Relaxed structures from a DFT study of As substituting for Si at the metastable form of the coincidence interface of C54 TiSi2(001) with N-terminated wurtzite AlN(000-1)

They can include metastable forms and reference structures, such as a clean host or a free molecule. Learned potentials proposed many of the starting structures, and made any amorphous part.

A periodic cell (Al36AsN36Si53Ti27), relaxed in r2SCAN with the first 30 atoms held:
153
Lattice="9.5153 0 0 4.7153 8.2648 0 0.8578 1.5843 25.1035" pbc="T T T"
N 3.264 2.288 20.747
N 4.846 5.055 20.742
N 11.171 5.067 20.727
N 8.016 5.071 20.821
N 9.573 7.799 20.839
N 6.41 7.801 20.876
N 6.425 2.31 20.958
N 9.617 2.317 20.951
N 12.746 7.788 20.97
Al 4.761 3.267 21.393
Al 11.278 3.281 21.377
Al 6.401 5.943 21.395
Al 12.765 5.861 21.38
Al 9.617 5.959 21.353
Al 7.999 8.756 21.404
Al 8.016 3.275 21.486
Al 11.121 8.715 21.503
Al 14.354 8.726 21.539
Si 3.304 4.128 23.579
Ti 5.778 2.685 23.942
Si 5.774 5.519 23.864
Si 10.285 5.495 23.869
Si 7.996 9.505 23.86
Ti 10.445 2.698 23.997
Si 8.1 3.957 23.974
Ti 8.064 6.863 24.004
Ti 12.829 6.898 23.989
Si 5.597 8.288 24.005
Si 10.604 8.311 23.977
Si 12.884 9.576 24.112
Si 3.629 1.83 0.902
Ti 10.829 3.216 0.85
Ti 8.412 7.349 0.95
Si 1.382 0.488 0.961
Si 6.085 0.479 1.007
Si 8.433 1.826 1.012
Ti 6.064 3.226 0.964
Si 3.72 4.616 0.958
Si 8.484 4.618 0.97
Si 6.001 5.963 0.992
Si 10.779 5.956 1.003
Ti 13.187 7.351 1.101
Si 3.742 0.512 3.074
Si 6.046 1.84 3.119
Si 1.278 1.855 3.071
Ti 3.7 3.213 3.087
Ti 8.442 3.241 3.119
Si 6.1 4.621 3.117
Si 10.861 4.581 3.071
Si 3.647 5.927 3.149
Si 8.393 5.976 3.103
Ti 6.042 7.371 3.111
Ti 10.812 7.353 3.123
Si 8.484 0.512 3.154
Ti 2.521 1.184 5.218
Si 4.917 2.567 5.231
Si 9.688 2.573 5.225
Si 2.488 3.91 5.208
Si 7.241 3.932 5.247
Ti 9.643 5.316 5.205
Si 7.284 6.728 5.24
Si 12.041 6.718 5.237
Si 4.834 8.059 5.24
Si 9.577 8.068 5.221
Ti 7.28 1.194 5.262
Ti 4.886 5.314 5.252
Si 2.563 2.578 7.347
Si 9.624 3.962 7.343
Ti 12.026 5.317 7.31
Si 9.609 6.732 7.319
Ti 4.927 1.167 7.381
Ti 9.698 1.185 7.361
Si 7.28 2.594 7.385
Si 4.92 3.908 7.355
Ti 7.23 5.35 7.376
Si 4.888 6.761 7.374
Si 11.995 8.05 7.411
Si 7.207 8.065 7.393
Si 10.786 6.1 9.343
Si 3.731 1.921 9.448
Si 8.518 1.943 9.398
Si 3.839 4.69 9.368
Si 8.499 4.672 9.447
Ti 10.911 3.431 9.456
Si 5.981 6.133 9.527
Si 10.772 8.601 9.545
Ti 6.125 3.292 9.587
Ti 8.355 7.357 9.598
Si 6.067 8.684 9.639
Ti 13.184 7.467 9.681
Ti 4.003 3.301 11.48
Ti 9.684 5.586 11.52
Si 6.976 1 11.582
Ti 8.323 3.215 11.567
Si 7.007 5.46 11.572
As 12.344 5.651 11.597
Si 7.831 8.999 11.643
Si 9.425 0.773 11.71
Si 10.953 2.739 11.858
N 6.436 5.896 13.348
N 11.185 8.745 13.331
N 4.766 3.191 13.468
N 14.32 8.639 13.493
N 7.976 8.667 13.468
N 11.153 3.124 13.633
N 8.027 3.17 13.629
N 9.628 5.944 13.553
N 12.764 5.955 13.682
Al 6.39 2.319 13.993
Al 4.84 5.012 14.005
Al 8.041 5.008 14.023
Al 6.398 7.707 13.986
Al 9.61 7.776 13.954
Al 12.722 7.773 14.046
Al 3.264 2.236 14.098
Al 9.549 2.219 14.14
Al 11.179 5.016 14.09
N 6.412 2.264 15.916
N 4.86 5.025 15.927
N 7.998 5.034 15.939
N 6.393 7.764 15.896
N 9.597 7.809 15.884
N 12.729 7.817 15.942
N 9.59 2.236 16.008
N 3.257 2.253 15.976
N 11.171 5.002 15.984
Al 12.767 5.96 16.445
Al 4.853 3.189 16.48
Al 7.995 3.187 16.489
Al 11.172 3.171 16.509
Al 6.426 5.946 16.491
Al 9.584 5.965 16.451
Al 7.989 8.676 16.474
Al 11.155 8.724 16.517
Al 14.325 8.681 16.537
N 4.862 3.197 18.374
N 8.011 3.197 18.418
N 11.176 3.19 18.392
N 6.428 5.972 18.377
N 9.582 5.978 18.351
N 12.771 5.982 18.354
N 7.986 8.691 18.37
N 11.169 8.724 18.433
N 14.33 8.705 18.445
Al 3.264 2.274 18.883
Al 4.839 5.046 18.88
Al 8.011 5.049 18.92
Al 11.176 5.051 18.855
Al 9.575 7.793 18.941
Al 6.43 2.294 19
Al 9.605 2.286 18.996
Al 6.409 7.789 18.975
Al 12.749 7.785 19.008

A periodic cell (Al36AsN36Si53Ti27), relaxed in r2SCAN with the first 30 atoms held:
153
Lattice="9.5153 0 0 4.7153 8.2648 0 0.8578 1.5843 25.1035" pbc="T T T"
N 3.264 2.288 20.747
N 4.846 5.055 20.742
N 11.171 5.067 20.727
N 8.016 5.071 20.821
N 9.573 7.799 20.839
N 6.41 7.801 20.876
N 6.425 2.31 20.958
N 9.617 2.317 20.951
N 12.746 7.788 20.97
Al 4.761 3.267 21.393
Al 11.278 3.281 21.377
Al 6.401 5.943 21.395
Al 12.765 5.861 21.38
Al 9.617 5.959 21.353
Al 7.999 8.756 21.404
Al 8.016 3.275 21.486
Al 11.121 8.715 21.503
Al 14.354 8.726 21.539
Si 3.304 4.128 23.579
Ti 5.778 2.685 23.942
Si 5.774 5.519 23.864
Si 10.285 5.495 23.869
Si 7.996 9.505 23.86
Ti 10.445 2.698 23.997
Si 8.1 3.957 23.974
Ti 8.064 6.863 24.004
Ti 12.829 6.898 23.989
Si 5.597 8.288 24.005
Si 10.604 8.311 23.977
Si 12.884 9.576 24.112
Si 3.617 1.802 0.9
Ti 10.817 3.188 0.851
Ti 8.399 7.319 0.949
Si 6.071 0.449 1.006
Si 1.372 0.458 0.96
Si 8.42 1.796 1.012
Ti 6.051 3.196 0.964
Si 3.71 4.586 0.957
Si 8.471 4.587 0.97
Si 5.988 5.932 0.994
Si 10.766 5.927 1.001
Ti 13.174 7.319 1.103
Si 3.733 0.474 3.07
Si 1.265 1.818 3.068
Si 6.033 1.804 3.117
Ti 3.689 3.177 3.088
Ti 8.432 3.206 3.12
Si 10.851 4.547 3.071
Si 6.087 4.584 3.119
Si 8.386 5.94 3.101
Ti 6.032 7.335 3.11
Ti 10.806 7.314 3.121
Si 8.474 0.477 3.155
Si 3.638 5.89 3.152
Ti 2.504 1.127 5.209
Si 4.905 2.523 5.23
Si 9.67 2.514 5.226
Si 2.463 3.862 5.21
Si 7.22 3.876 5.246
Ti 9.623 5.245 5.207
Si 7.26 6.66 5.236
Si 12.021 6.651 5.245
Si 4.815 8.005 5.243
Si 9.554 7.987 5.204
Ti 7.252 1.132 5.257
Ti 4.863 5.254 5.264
Ti 4.927 1.086 7.33
Si 2.528 2.514 7.335
Ti 12.034 5.25 7.338
Si 9.642 6.637 7.318
Ti 9.679 1.135 7.373
Si 7.267 2.534 7.376
Si 4.876 3.86 7.388
Si 9.621 3.885 7.363
Ti 7.221 5.285 7.378
Si 4.866 6.707 7.381
Si 7.196 8.011 7.361
Si 11.989 7.99 7.41
Si 3.816 1.957 9.319
Si 8.42 1.857 9.392
Si 10.809 5.944 9.398
Ti 10.838 3.156 9.511
Si 8.511 4.619 9.455
Si 3.793 4.657 9.501
Si 5.962 6.049 9.526
Ti 8.348 7.275 9.494
Si 10.733 8.526 9.522
Ti 6.118 3.236 9.595
Si 5.95 8.547 9.569
Ti 13.109 7.379 9.689
As 3.023 0.791 11.257
Ti 4.063 3.173 11.5
Si 9.335 0.785 11.616
Si 6.921 0.985 11.573
Ti 8.33 3.226 11.569
Si 6.977 5.434 11.586
Ti 9.625 5.701 11.552
Si 12.421 5.641 11.722
Si 11.108 3.644 11.945
N 6.424 5.921 13.34
N 11.181 8.774 13.337
N 14.348 8.71 13.407
N 4.77 3.209 13.469
N 12.758 5.992 13.514
N 8.037 3.201 13.613
N 9.603 6.031 13.584
N 11.162 3.223 13.69
N 7.986 8.712 13.86
Al 6.399 2.342 14.002
Al 4.836 5.033 13.992
Al 8.038 5.049 14.034
Al 6.423 7.766 13.997
Al 12.745 7.825 14
Al 9.587 7.851 14.046
Al 3.251 2.263 14.149
Al 9.583 2.26 14.113
Al 11.149 5.111 14.135
N 6.418 2.291 15.921
N 4.839 5.056 15.908
N 7.996 5.061 15.947
N 6.335 7.764 15.925
N 12.743 7.832 15.902
N 3.254 2.334 16.029
N 9.597 2.263 15.992
N 11.181 5.066 16.006
N 9.649 7.816 15.967
Al 7.981 8.703 16.364
Al 4.853 3.222 16.492
Al 8.003 3.211 16.488
Al 11.172 3.216 16.516
Al 6.41 5.97 16.496
Al 9.583 5.998 16.487
Al 12.776 5.999 16.48
Al 11.177 8.744 16.532
Al 14.323 8.705 16.54
N 7.981 8.705 18.334
N 4.871 3.217 18.385
N 8.014 3.211 18.418
N 11.168 3.214 18.4
N 6.425 5.978 18.383
N 9.578 5.985 18.377
N 12.775 6.003 18.372
N 11.184 8.742 18.446
N 14.324 8.726 18.45
Al 3.263 2.278 18.861
Al 4.843 5.058 18.888
Al 8.008 5.06 18.922
Al 11.174 5.066 18.861
Al 9.565 7.815 18.92
Al 6.435 2.309 18.999
Al 9.605 2.302 18.996
Al 6.418 7.807 18.955
Al 12.754 7.805 19.021

A periodic cell (Al36AsN36Si53Ti27), relaxed in r2SCAN with the first 30 atoms held:
153
Lattice="9.5153 0 0 4.7153 8.2648 0 0.8578 1.5843 25.1035" pbc="T T T"
N 3.264 2.288 20.747
N 4.846 5.055 20.742
N 11.171 5.067 20.727
N 8.016 5.071 20.821
N 9.573 7.799 20.839
N 6.41 7.801 20.876
N 6.425 2.31 20.958
N 9.617 2.317 20.951
N 12.746 7.788 20.97
Al 4.761 3.267 21.393
Al 11.278 3.281 21.377
Al 6.401 5.943 21.395
Al 12.765 5.861 21.38
Al 9.617 5.959 21.353
Al 7.999 8.756 21.404
Al 8.016 3.275 21.486
Al 11.121 8.715 21.503
Al 14.354 8.726 21.539
Si 3.304 4.128 23.579
Ti 5.778 2.685 23.942
Si 5.774 5.519 23.864
Si 10.285 5.495 23.869
Si 7.996 9.505 23.86
Ti 10.445 2.698 23.997
Si 8.1 3.957 23.974
Ti 8.064 6.863 24.004
Ti 12.829 6.898 23.989
Si 5.597 8.288 24.005
Si 10.604 8.311 23.977
Si 12.884 9.576 24.112
Si 3.62 1.8 0.905
Ti 10.819 3.189 0.852
Si 6.074 0.448 1.008
Si 1.373 0.457 0.96
Si 8.422 1.797 1.011
Ti 6.052 3.195 0.963
Si 3.711 4.585 0.958
Si 8.473 4.589 0.971
Si 5.988 5.932 0.992
Si 10.767 5.927 1.003
Ti 8.401 7.32 0.951
Ti 13.175 7.319 1.101
Si 3.738 0.473 3.078
Si 8.475 0.477 3.148
Si 1.276 1.816 3.072
Si 6.036 1.805 3.118
Ti 3.693 3.177 3.092
Ti 8.438 3.204 3.119
Si 10.857 4.546 3.076
Si 6.093 4.583 3.112
Si 3.638 5.889 3.15
Si 8.387 5.939 3.103
Ti 6.036 7.335 3.11
Ti 10.807 7.315 3.126
Ti 2.511 1.127 5.223
Si 4.909 2.519 5.238
Si 9.673 2.498 5.224
Si 2.471 3.854 5.218
Si 7.224 3.875 5.237
Ti 9.628 5.25 5.21
Si 7.263 6.668 5.238
Si 12.026 6.657 5.246
Si 4.823 8.02 5.234
Si 9.562 7.998 5.221
Ti 7.26 1.131 5.253
Ti 4.869 5.253 5.25
Si 9.663 3.861 7.325
Ti 12.044 5.252 7.34
Si 9.647 6.643 7.334
Si 4.843 6.723 7.326
Ti 4.924 1.092 7.364
Ti 9.707 1.125 7.396
Si 2.569 2.521 7.356
Si 7.274 2.529 7.366
Si 4.877 3.862 7.379
Ti 7.232 5.282 7.358
Si 7.213 7.995 7.381
Si 11.984 7.999 7.412
Si 3.754 1.879 9.409
Si 8.435 1.853 9.386
Si 8.571 4.585 9.396
Si 10.844 5.943 9.398
Si 5.917 6.118 9.399
Ti 10.825 3.167 9.499
Si 3.818 4.662 9.505
Si 10.718 8.509 9.543
Ti 6.134 3.235 9.558
Ti 8.348 7.254 9.559
Ti 13.122 7.383 9.679
Si 6.063 8.588 9.751
As 7.075 5.378 11.418
Ti 4.126 3.184 11.489
Ti 9.666 5.674 11.534
Si 9.374 0.803 11.631
Si 6.936 0.985 11.562
Ti 8.352 3.195 11.554
Si 8.047 8.95 11.578
Si 12.399 5.621 11.718
Si 11.17 3.546 11.947
N 11.184 8.771 13.338
N 7.962 8.703 13.428
N 14.346 8.71 13.427
N 4.792 3.216 13.485
N 6.409 5.931 13.542
N 12.752 5.98 13.515
N 8.039 3.21 13.602
N 9.589 6.006 13.576
N 11.147 3.214 13.717
Al 6.411 2.346 13.999
Al 4.834 5.037 14.023
Al 6.396 7.746 13.984
Al 9.593 7.827 13.974
Al 12.744 7.811 13.994
Al 3.252 2.276 14.066
Al 9.566 2.264 14.117
Al 8.008 5.051 14.061
Al 11.143 5.101 14.123
N 6.422 2.292 15.918
N 4.818 5.051 15.94
N 6.39 7.815 15.903
N 9.589 7.847 15.895
N 12.74 7.828 15.9
N 3.256 2.277 15.959
N 9.588 2.263 15.995
N 8.004 5.05 15.971
N 11.176 5.069 16
Al 4.846 3.209 16.473
Al 8.003 3.208 16.502
Al 11.174 3.205 16.485
Al 6.413 5.977 16.463
Al 9.575 6.002 16.469
Al 12.765 5.996 16.486
Al 7.981 8.713 16.483
Al 11.163 8.747 16.505
Al 14.326 8.713 16.531
N 4.861 3.21 18.371
N 8.012 3.209 18.425
N 11.176 3.21 18.378
N 6.422 5.989 18.365
N 9.579 5.998 18.363
N 12.769 6.006 18.375
N 7.984 8.71 18.375
N 11.173 8.737 18.425
N 14.325 8.723 18.442
Al 3.262 2.292 18.883
Al 4.842 5.059 18.878
Al 8.005 5.066 18.916
Al 11.172 5.066 18.857
Al 9.575 7.811 18.942
Al 6.43 2.306 18.997
Al 9.607 2.302 18.994
Al 6.406 7.802 18.97
Al 12.75 7.805 19.018

A slab (Al36AsN36Si53Ti27, net moment 5 μB), relaxed in r2SCAN with the first 30 atoms held:
153
Lattice="9.5153 0 0 4.7153 8.2648 0 0 0 36.88" pbc="T T F"
N 11.171 5.067 13.536
N 3.264 2.288 13.556
N 4.846 5.055 13.551
N 8.016 5.071 13.63
N 9.573 7.799 13.648
N 6.41 7.801 13.685
N 6.425 2.31 13.767
N 9.617 2.317 13.761
N 12.746 7.788 13.779
Al 3.284 0.491 14.213
Al 4.761 3.267 14.203
Al 11.278 3.281 14.186
Al 6.401 5.943 14.205
Al 12.765 5.861 14.19
Al 9.617 5.959 14.163
Al 6.406 0.45 14.312
Al 9.639 0.461 14.348
Al 8.016 3.275 14.295
Si 3.304 4.128 16.388
Si 3.281 1.24 16.669
Si 5.774 5.519 16.674
Si 10.285 5.495 16.679
Si 0.882 0.023 16.814
Si 5.889 0.046 16.786
Ti 5.778 2.685 16.751
Ti 10.445 2.698 16.806
Si 8.1 3.957 16.783
Ti 8.064 6.863 16.813
Ti 12.829 6.898 16.798
Si 8.169 1.311 16.921
N 3.279 0.467 6.529
N 8.025 3.221 6.5
N 12.767 5.976 6.546
N 6.453 0.467 6.555
N 9.625 0.471 6.556
N 4.849 3.221 6.576
N 11.195 3.221 6.564
N 6.425 5.976 6.559
N 9.597 5.973 6.578
Al 3.225 2.26 6.865
Al 6.495 2.331 6.88
Al 9.592 2.356 6.859
Al 7.979 5.006 6.864
Al 11.238 5.038 6.869
Al 4.817 5.105 6.87
Al 6.46 7.808 6.862
Al 9.531 7.844 6.882
Al 12.756 7.755 6.882
N 3.281 2.315 8.842
N 6.426 2.283 8.828
N 9.604 2.274 8.834
N 4.851 5.032 8.842
N 8.019 5.062 8.835
N 11.157 5.059 8.846
N 6.374 7.818 8.831
N 9.612 7.805 8.83
N 12.752 7.849 8.829
Al 3.274 0.463 9.231
Al 12.764 5.986 9.218
Al 6.458 0.469 9.345
Al 9.615 0.472 9.348
Al 4.858 3.212 9.315
Al 8.025 3.212 9.264
Al 11.184 3.213 9.252
Al 6.425 5.982 9.272
Al 9.59 5.978 9.311
N 3.276 0.451 11.196
N 4.869 3.21 11.233
N 11.181 3.212 11.206
N 6.431 5.987 11.211
N 9.585 5.987 11.224
N 12.771 5.998 11.188
N 6.461 0.472 11.289
N 9.614 0.469 11.295
N 8.02 3.211 11.254
Al 11.184 5.06 11.629
Al 3.262 2.289 11.652
Al 4.843 5.064 11.65
Al 8.007 5.061 11.694
Al 6.417 7.807 11.733
Al 9.57 7.811 11.714
Al 6.439 2.308 11.764
Al 9.615 2.31 11.755
Al 12.756 7.797 11.774
Si 4.469 3.389 18.819
Ti 11.666 4.775 18.782
Ti 4.539 0.64 18.875
Si 2.23 2.041 18.873
Si 6.928 2.029 18.919
Si 9.272 3.378 18.923
Ti 6.907 4.778 18.886
Si 4.562 6.164 18.873
Si 9.328 6.172 18.887
Si 6.841 7.518 18.904
Si 11.614 7.513 18.92
Ti 9.312 0.637 19.018
Ti 2.17 0.65 21.03
Ti 6.932 0.637 21.048
Si 4.579 2.058 21.011
Si 2.119 3.395 21
Si 6.877 3.385 21.035
Ti 4.535 4.765 21.02
Ti 9.281 4.785 21.036
Si 11.697 6.136 21.015
Si 6.942 6.168 21.035
Si 9.237 7.523 21.039
Si 9.323 2.052 21.068
Si 4.482 7.48 21.068
Si 0.953 1.313 23.15
Si 10.522 4.099 23.146
Si 5.685 1.327 23.155
Ti 3.344 2.712 23.165
Ti 8.105 2.723 23.161
Si 5.757 4.094 23.167
Si 3.305 5.439 23.168
Si 8.061 5.444 23.172
Ti 5.708 6.821 23.162
Ti 10.469 6.834 23.168
Si 8.106 8.234 23.17
Si 12.863 8.233 23.167
Si 5.721 8.24 25.241
Si 3.332 1.328 25.338
Si 8.054 1.321 25.259
Ti 5.742 2.712 25.321
Ti 10.493 2.695 25.265
Si 3.359 4.094 25.349
Si 8.148 4.109 25.319
Si 5.695 5.435 25.297
Si 10.504 5.429 25.318
Ti 8.092 6.834 25.307
Ti 12.851 6.851 25.304
Si 10.469 8.255 25.297
Ti 9.262 0.644 27.373
Si 2.068 1.807 27.44
Si 9.305 3.301 27.369
Si 4.624 3.508 27.396
Si 9.381 6.069 27.428
Si 6.759 7.582 27.422
Si 11.605 7.663 27.412
Ti 4.498 0.541 27.489
Ti 6.911 4.854 27.488
Si 4.644 6.2 27.455
Si 6.974 2.079 27.585
Ti 11.691 4.864 27.587
Si 3.54 2.396 29.16
Si 8.069 6.807 29.271
Si 13.071 7.274 29.287
Ti 8.972 4.44 29.524
Ti 4.249 4.753 29.587
Ti 10.593 6.882 29.62
Si 5.725 1.246 29.657
Si 6.607 3.459 29.75
As 11.286 4.457 30.311

A slab (Al36N36Si54Ti27, net moment 5.9 μB), relaxed in r2SCAN with the first 30 atoms held:
153
Lattice="9.5153 0 0 4.7153 8.2648 0 0 0 36.88" pbc="T T F"
N 11.171 5.067 13.536
N 3.264 2.288 13.556
N 4.846 5.055 13.551
N 8.016 5.071 13.63
N 9.573 7.799 13.648
N 6.41 7.801 13.685
N 6.425 2.31 13.767
N 9.617 2.317 13.761
N 12.746 7.788 13.779
Al 3.284 0.491 14.213
Al 4.761 3.267 14.203
Al 11.278 3.281 14.186
Al 6.401 5.943 14.205
Al 12.765 5.861 14.19
Al 9.617 5.959 14.163
Al 6.406 0.45 14.312
Al 9.639 0.461 14.348
Al 8.016 3.275 14.295
Si 3.304 4.128 16.388
Si 3.281 1.24 16.669
Si 5.774 5.519 16.674
Si 10.285 5.495 16.679
Si 0.882 0.023 16.814
Si 5.889 0.046 16.786
Ti 5.778 2.685 16.751
Ti 10.445 2.698 16.806
Si 8.1 3.957 16.783
Ti 8.064 6.863 16.813
Ti 12.829 6.898 16.798
Si 8.169 1.311 16.921
N 3.279 0.467 6.53
N 8.025 3.222 6.501
N 12.767 5.977 6.547
N 6.453 0.467 6.555
N 9.625 0.471 6.557
N 4.849 3.222 6.576
N 11.195 3.221 6.565
N 6.425 5.976 6.56
N 9.597 5.973 6.578
Al 3.226 2.26 6.866
Al 6.496 2.332 6.881
Al 9.591 2.356 6.86
Al 7.978 5.007 6.864
Al 11.238 5.04 6.869
Al 4.818 5.106 6.87
Al 6.461 7.808 6.862
Al 9.53 7.844 6.882
Al 12.757 7.754 6.883
N 3.281 2.315 8.842
N 6.425 2.283 8.829
N 9.604 2.274 8.834
N 4.85 5.032 8.842
N 8.02 5.062 8.836
N 11.156 5.059 8.846
N 6.374 7.818 8.831
N 9.612 7.805 8.831
N 12.752 7.849 8.83
Al 3.273 0.463 9.232
Al 12.764 5.985 9.218
Al 6.458 0.469 9.345
Al 9.615 0.472 9.348
Al 4.858 3.212 9.316
Al 8.025 3.212 9.264
Al 11.183 3.213 9.252
Al 6.425 5.982 9.27
Al 9.59 5.978 9.312
N 3.276 0.451 11.197
N 4.869 3.21 11.234
N 11.181 3.212 11.206
N 6.431 5.987 11.211
N 9.585 5.987 11.224
N 12.77 5.998 11.188
N 6.461 0.472 11.289
N 9.614 0.469 11.295
N 8.021 3.211 11.254
Al 4.843 5.064 11.65
Al 11.184 5.06 11.629
Al 3.263 2.289 11.653
Al 8.006 5.062 11.694
Al 6.417 7.807 11.733
Al 9.57 7.811 11.714
Al 6.439 2.308 11.765
Al 9.615 2.309 11.755
Al 12.756 7.797 11.774
Si 4.468 3.389 18.819
Ti 11.665 4.774 18.782
Ti 4.539 0.639 18.873
Si 2.229 2.04 18.873
Si 6.927 2.029 18.919
Si 9.27 3.377 18.923
Ti 6.907 4.778 18.886
Si 4.563 6.162 18.873
Si 9.328 6.171 18.887
Si 6.841 7.518 18.904
Si 11.613 7.513 18.919
Ti 9.311 0.636 19.02
Ti 2.169 0.649 21.033
Ti 6.932 0.636 21.047
Si 4.582 2.059 21.01
Si 2.118 3.395 20.998
Si 6.878 3.384 21.035
Ti 4.535 4.764 21.02
Ti 9.28 4.785 21.036
Si 11.695 6.135 21.014
Si 6.941 6.167 21.037
Si 9.236 7.522 21.036
Si 9.324 2.052 21.069
Si 4.482 7.478 21.069
Si 10.521 4.101 23.142
Si 0.952 1.308 23.153
Si 5.683 1.322 23.157
Ti 3.344 2.711 23.16
Ti 8.105 2.722 23.164
Si 5.756 4.092 23.166
Si 3.309 5.447 23.165
Si 8.062 5.443 23.174
Ti 5.71 6.822 23.165
Ti 10.466 6.838 23.164
Si 8.107 8.233 23.171
Si 12.862 8.232 23.169
Si 3.337 1.323 25.333
Si 8.057 1.317 25.263
Ti 5.736 2.705 25.32
Ti 10.497 2.697 25.26
Si 3.361 4.093 25.324
Si 8.144 4.102 25.324
Si 5.711 5.434 25.296
Si 10.49 5.435 25.299
Ti 8.091 6.835 25.313
Ti 12.848 6.856 25.308
Si 5.726 8.242 25.251
Si 10.465 8.254 25.311
Ti 9.263 0.65 27.389
Si 2.069 1.814 27.418
Si 9.322 3.3 27.365
Si 4.619 3.536 27.372
Si 9.381 6.054 27.426
Si 4.674 6.225 27.432
Si 6.772 7.577 27.445
Si 11.607 7.678 27.44
Ti 4.475 0.535 27.518
Ti 6.914 4.829 27.502
Ti 11.727 4.905 27.519
Si 6.942 2.043 27.571
Si 3.526 2.447 29.176
Si 8.075 6.766 29.293
Si 13.082 7.208 29.295
Ti 9.032 4.396 29.531
Ti 4.402 4.785 29.551
Ti 10.606 6.764 29.624
Si 5.738 1.166 29.67
Si 6.7 3.355 29.728
Si 11.506 4.177 30.066

A slab (Al36AsN36Si53Ti27, net moment 5 μB), relaxed in r2SCAN with the first 30 atoms held:
153
Lattice="9.5153 0 0 4.7153 8.2648 0 0 0 36.88" pbc="T T F"
N 11.171 5.067 13.536
N 3.264 2.288 13.556
N 4.846 5.055 13.551
N 8.016 5.071 13.63
N 9.573 7.799 13.648
N 6.41 7.801 13.685
N 6.425 2.31 13.767
N 9.617 2.317 13.761
N 12.746 7.788 13.779
Al 3.284 0.491 14.213
Al 4.761 3.267 14.203
Al 11.278 3.281 14.186
Al 6.401 5.943 14.205
Al 12.765 5.861 14.19
Al 9.617 5.959 14.163
Al 6.406 0.45 14.312
Al 9.639 0.461 14.348
Al 8.016 3.275 14.295
Si 3.304 4.128 16.388
Si 3.281 1.24 16.669
Si 5.774 5.519 16.674
Si 10.285 5.495 16.679
Si 0.882 0.023 16.814
Si 5.889 0.046 16.786
Ti 5.778 2.685 16.751
Ti 10.445 2.698 16.806
Si 8.1 3.957 16.783
Ti 8.064 6.863 16.813
Ti 12.829 6.898 16.798
Si 8.169 1.311 16.921
N 3.279 0.467 6.529
N 8.025 3.222 6.5
N 12.767 5.977 6.546
N 6.453 0.467 6.555
N 9.625 0.471 6.556
N 4.849 3.222 6.576
N 11.194 3.221 6.565
N 6.425 5.976 6.559
N 9.597 5.973 6.578
Al 3.226 2.26 6.866
Al 6.496 2.332 6.88
Al 9.591 2.356 6.86
Al 7.978 5.007 6.864
Al 11.238 5.04 6.869
Al 4.818 5.106 6.87
Al 6.461 7.807 6.862
Al 9.531 7.844 6.882
Al 12.757 7.755 6.883
N 3.281 2.315 8.842
N 6.425 2.283 8.828
N 9.604 2.274 8.834
N 4.85 5.032 8.842
N 8.02 5.062 8.835
N 11.157 5.059 8.845
N 6.374 7.818 8.831
N 9.612 7.805 8.83
N 12.752 7.849 8.829
Al 3.273 0.463 9.231
Al 12.764 5.985 9.218
Al 6.458 0.469 9.345
Al 9.616 0.472 9.348
Al 4.858 3.212 9.316
Al 8.025 3.212 9.264
Al 11.183 3.213 9.253
Al 6.425 5.982 9.269
Al 9.59 5.978 9.311
N 3.276 0.451 11.196
N 4.869 3.21 11.234
N 11.181 3.212 11.206
N 6.431 5.987 11.211
N 9.585 5.987 11.224
N 12.77 5.998 11.188
N 6.461 0.471 11.289
N 9.614 0.469 11.295
N 8.021 3.211 11.254
Al 4.843 5.064 11.65
Al 11.184 5.06 11.63
Al 3.263 2.289 11.653
Al 8.006 5.062 11.694
Al 6.417 7.807 11.733
Al 9.57 7.811 11.714
Al 6.439 2.308 11.765
Al 9.615 2.309 11.755
Al 12.756 7.797 11.774
Si 4.468 3.388 18.819
Ti 11.666 4.774 18.781
Ti 4.54 0.639 18.875
Si 2.23 2.041 18.874
Si 6.928 2.03 18.919
Si 9.272 3.377 18.924
Ti 6.907 4.778 18.887
Si 4.562 6.162 18.873
Si 9.328 6.171 18.887
Si 6.841 7.518 18.904
Si 11.614 7.511 18.919
Ti 9.311 0.636 19.02
Ti 2.168 0.649 21.031
Ti 6.932 0.635 21.045
Si 4.58 2.058 21.01
Si 2.117 3.394 21.001
Si 6.876 3.384 21.036
Ti 4.534 4.763 21.021
Ti 9.28 4.786 21.037
Si 11.698 6.136 21.012
Si 6.943 6.167 21.039
Si 9.237 7.523 21.038
Si 9.319 2.053 21.07
Si 4.484 7.479 21.069
Si 0.957 1.324 23.15
Si 10.523 4.104 23.15
Si 5.687 1.316 23.151
Ti 3.347 2.714 23.163
Ti 8.104 2.728 23.169
Si 5.759 4.1 23.17
Si 3.302 5.438 23.165
Si 8.058 5.439 23.18
Ti 5.707 6.822 23.164
Ti 10.468 6.826 23.165
Si 8.104 8.231 23.168
Si 12.859 8.232 23.167
Si 5.696 8.247 25.239
Si 3.325 1.329 25.32
Si 8.065 1.32 25.254
Ti 5.745 2.694 25.307
Ti 10.479 2.706 25.272
Si 3.339 4.109 25.347
Si 8.158 4.105 25.35
Si 5.685 5.436 25.303
Si 10.496 5.42 25.334
Ti 8.074 6.838 25.311
Ti 12.851 6.85 25.301
Si 10.464 8.231 25.288
Si 4.628 3.485 27.334
Ti 9.235 0.63 27.368
Si 2.029 1.818 27.412
Si 9.383 6.131 27.429
Si 6.717 7.607 27.413
Si 11.623 7.622 27.393
Ti 4.502 0.59 27.458
Si 9.293 3.298 27.452
Ti 6.925 4.874 27.493
Si 4.629 6.203 27.484
Si 6.957 2.017 27.565
Ti 11.692 4.828 27.645
Si 3.415 2.493 29.12
Si 7.98 6.846 29.252
Ti 4.593 4.617 29.546
Ti 9.214 4.647 29.538
Si 12.914 6.901 29.455
Ti 10.404 7.276 29.585
Si 5.575 1.589 29.698
Si 6.978 3.442 29.659
As 11.586 5.039 30.366
